According to r2SCAN+rVV10, NH4H2PO4 (P212121) has a density of states effective mass for electrons of 0.55 m_0, an effective conduction band density of states (300 K) of 1e+19 per cm³, an energy separation between the two lowest conduction bands of 1.95 eV, an effective mass of holes of 11 m_0, a valence band DOS mass of 14 m_0 and a hole effective density of states (Nv) at 300 K of 1.4e+21 per cm³.
At the r2SCAN+U+rVV10 level, Li6TiI8 (R-3m) shows a density of states effective mass for electrons of 6.6 m_0, an effective conduction band density of states (300 K) of 4.2e+20 per cm³, an energy distance to the next-lowest conduction band with the same spin orientation of 0.71 eV, an effective mass of holes of 16 m_0, a valence band DOS mass of 12 m_0 and a hole effective density of states (Nv) at 300 K of 1e+21 per cm³.
At the r2SCAN+rVV10 level, PbEu2I6 (R-3m) shows a density of states effective mass for electrons of 0.64 m_0, an effective conduction band density of states (300 K) of 1.3e+19 per cm³, an energy distance to the next-lowest conduction band with the same spin orientation of 0.78 eV, an opposite-spin CB edge relative to the overall CB minimum of 0.00 eV, an effective mass of holes of 18 m_0 and a valence band DOS mass of 12 m_0.
At the r2SCAN+rVV10 level, Li3DyEr2Te6 (C2/m) shows a density of states effective mass for electrons of 1.1 m_0, an effective conduction band density of states (300 K) of 2.8e+19 per cm³, an energy separation between the two lowest conduction bands of 0.40 eV, an effective mass of holes of 0.58 m_0, a valence band DOS mass of 2.0 m_0 and a hole effective density of states (Nv) at 300 K of 6.9e+19 per cm³.